Computed values

[transition-state theory on r²SCAN+rVV10] Mo(110) (clean surface), reaction Mo(PhEt)2 → C16H19Mo* + H* (by C-H scission; Mo(PhEt)2 = bis(ethylbenzene)molybdenum), A = 1.12 nm², P = 10 Pa (remark: this method missed its lab check on sticking probabilities; a lower path may exist; a structure isn't fully relaxed; crowded by its periodic images): log10 of the probability of reaction per gas-surface collision at 250 °C = 0.0